Computed values

TiAgKF6 (space group P312, trigonal)
functional: BLYP
calculated smallest direct gap: 2.758 eV